First-principles data

BN in F-43m, Mg on B's site, in its lowest form at each charge by DD-r2SCAN (remark: not checked against measurements) => relaxation volume in charge state -1 with the Fermi level at the valence band maximum 10.1 Å3, relaxation volume at charge -1, Fermi level at the bottom of the conduction band 9.5 Å3, strain derivative of the defect formation energy, dE_f/dε, for biaxial tension in the (001) plane, q = -1, E_F at the VBM -406 meV/%, formation energy change per unit tensile strain under [110] uniaxial stress, q = -1, E_F at the valence band maximum -205 meV/%
HZO in Pc, no. 7, yttrium-scandium pair (Y_Zr–Sc_Hf), ordered alloy, ground-state structure in each charge state by DD-r2SCAN (remark: not checked against measurements) => relaxation volume in charge state 0 10.8 Å3, rate of change of formation energy with (001) in-plane biaxial tensile strain at charge 0 -141 meV/%, ∂E_form/∂ε for [100] uniaxial loading with free lateral relaxation, tensile strain positive, charge 0 4 meV/%
wurtzite GaN in P63mc, Cd on Ga's site next to Zn on Ga's site, in its lowest form at each charge by DD-r2SCAN (remark: not checked against measurements) => relaxation volume in charge state 0 10.1 Å3, rate of change of formation energy with (001) in-plane biaxial tensile strain at charge 0 -132 meV/%, minimum ∂E_form/∂ε over orientations, uniaxial tension along [100] with lateral relaxation, charge state 0 -61 meV/%, strain derivative of the defect formation energy for uniaxial stress along [100] (tensile strain positive), charge state 0, maximum over defect orientations -27 meV/%
monoclinic zirconium dioxide, vanadium-on-zirconium substitution, ground-state structure at each charge state q by DD-r2SCAN (remark: not checked against measurements) => relaxation volume in charge state 0 -5.7 Å3
zinc(II) oxide, osmium-on-zinc substitution (Os_Zn), ground-state structure at each charge state q by HSE06 hybrid DFT (remark: not checked against measurements) => relaxation volume in charge state +2 with the Fermi level at the valence band maximum 11.5 Å3, relaxation volume at charge +2, Fermi level at the bottom of the conduction band 16.6 Å3, strain derivative of the defect formation energy, dE_f/dε, for biaxial tension in the (001) plane, q = +2, E_F at the VBM -172 meV/%, formation energy change per unit tensile strain under [100] uniaxial stress, q = +2, E_F at the valence band maximum -48 meV/%
β-Ga2O3 in C2/m, Cl on O's site next to Fe on Ga's site, in its lowest form at each charge by r2SCAN meta-GGA (remark: not checked against measurements) => relaxation volume in charge state 0 13.5 Å3
4H-silicon carbide, fluorine-beryllium pair (F_C–Be_Si), ground-state structure at each charge state q by r2SCAN meta-GGA (remark: not checked against measurements) => relaxation volume in charge state +1 with the Fermi level at the valence band maximum 1.6 Å3, relaxation volume at charge +1, Fermi level at the bottom of the conduction band 2.0 Å3, strain derivative of the defect formation energy, dE_f/dε, for biaxial tension in the (001) plane, q = +1, E_F at the VBM -61 meV/%, rate of change of the formation energy with uniaxial-stress tensile strain along [100], q = +1, Fermi energy at the valence band edge, lowest value over orientations -38 meV/%, maximum strain derivative of the defect formation energy over orientations, uniaxial tension along [100], charge state +1, Fermi level at the VBM 4 meV/%
diamond (carbon), nitrogen-magnesium pair (N_C–Mg_C), ground-state structure at each charge state q by r2SCAN meta-GGA => relaxation volume in charge state +1 with the Fermi level at the valence band maximum 10.1 Å3, relaxation volume at charge +1, Fermi level at the bottom of the conduction band 10.9 Å3, strain derivative of the defect formation energy, dE_f/dε, for biaxial tension in the (001) plane, q = +1, E_F at the VBM -506 meV/%, rate of change of the formation energy with uniaxial-stress tensile strain along [110], q = +1, Fermi energy at the valence band edge, lowest value over orientations -277 meV/%, maximum strain derivative of the defect formation energy over orientations, uniaxial tension along [110], charge state +1, Fermi level at the VBM -222 meV/%